DFT results

formula & system & method & remark & overall reaction energy per removed atom [eV] \\
\hline
rutile-structured SnO$_2$(110) after surface fluorination to 9.3 F/nm² & reaction Sn* + 4 F* + 2 NH3(g) → Sn vacancy + SnF4(NH3)2(g) at a top Sn atom (originally bonded to 5 O and 1 F), simulation cell with a 1.29 nm² cross-section parallel to the surface & HSE06-D3(BJ)//r2SCAN+rVV10 & not checked against measurements; sensitive to the slab's thickness & 3.39 \\